Ga2SeS [P63mc] was studied in HSE06+D3, where its total magnetic moment per atom equals 0.00 μB/atom.
Within r2SCAN, Mg<sub>29</sub>Y<sub>4</sub>Li<sub>3</sub> [P3m1] is found to have a total magnetic moment per atom of 0.00 μB/atom.
Mg<sub>5</sub>In<sub>6</sub>O<sub>24</sub>P<sub>4</sub> [C2/m] was studied in r2SCAN+rVV10, where its total magnetic moment per atom equals 0.00 μB/atom.
Ca23ThHfW7O48 [P-1] was studied in r2SCANh, where its total magnetic moment per atom equals 0.00 μB/atom.
Within r2SCAN, BeCd<sub>4</sub>S<sub>5</sub> [I-4] is found to have a total magnetic moment per atom of 0.00 μB/atom.
Al<sub>11</sub>AuTi<sub>4</sub> [I4/mmm] was studied in r2SCAN, where its total magnetic moment per atom equals 0.00 μB/atom.
Ta<sub>3</sub>Sc<sub>6</sub>C<sub>6</sub>S<sub>2</sub>Br [P-3m1] was studied in PBEsol, where its total magnetic moment per atom equals 0.00 μB/atom.
Within r2SCAN, D019 InNi<sub>3</sub> is found to have a total magnetic moment per atom of 0.00 μB/atom.
Within HSEsol, scandium monosilicate [Pnnm] is found to have a total magnetic moment per atom of 0.00 μB/atom.
CdMg<sub>3</sub>TeSe<sub>3</sub> [Cm] was studied in r2SCAN+rVV10, where its total magnetic moment per atom equals 0.00 μB/atom.
copper(I) perrhenate [P-3] was studied in r2SCAN+U+rVV10, where its total magnetic moment per atom equals 0.00 μB/atom.
Within r2SCAN, Ga<sub>3</sub>BAs<sub>4</sub> [Pmn2<sub>1</sub>] is found to have a total magnetic moment per atom of 0.00 μB/atom.
Na<sub>2</sub>HSiTe<sub>3</sub>O<sub>12</sub>F [Cm] was studied in HSEsol, where its total magnetic moment per atom equals 0.00 μB/atom.
Within HSE06, ZnMg<sub>5</sub>N<sub>4</sub> [Pmmn] is found to have a total magnetic moment per atom of 0.00 μB/atom.
Within HSEsol, Al3TeSeS [P-1, No. 2] is found to have a total magnetic moment per atom of 0.00 μB/atom.
Within r2SCAN, LuSc3As4 [Pm-3m, No. 221] is found to have a total magnetic moment per atom of 0.00 μB/atom.
URb<sub>2</sub>Br<sub>6</sub> [P2<sub>1</sub>/c] was studied in HSEsol (remark: the magnetic order is undecided), where its total magnetic moment per atom equals 0.22 μB/atom.
Within PBEsol, Y<sub>2</sub>Ba<sub>3</sub>O<sub>6</sub> [Cmce] is found to have a total magnetic moment per atom of 0.00 μB/atom.
Within r2SCAN, Zr<sub>6</sub>In<sub>2</sub>P<sub>3</sub>S<sub>6</sub> [R32] is found to have a total magnetic moment per atom of 0.00 μB/atom.
Within r2SCAN+U, columbite-type nickel(II) metavanadate (remark: the magnetic order is undecided) is found to have a total magnetic moment per atom of 0.22 μB/atom.
Within HSE06, AgCuAl2S4 [I-4] is found to have a total magnetic moment per atom of 0.00 μB/atom.
Ta<sub>10</sub>BaS<sub>4</sub> [P4/mmm] was studied in r2SCAN, where its total magnetic moment per atom equals 0.00 μB/atom.
Ga<sub>15</sub>CdCu<sub>16</sub>Se<sub>16</sub>S<sub>15</sub>At [P1] was studied in r2SCANh, where its total magnetic moment per atom equals 0.00 μB/atom.
Within r2SCAN+rVV10, SnHgCs<sub>2</sub>Te<sub>4</sub> [I-42m] is found to have a total magnetic moment per atom of 0.00 μB/atom.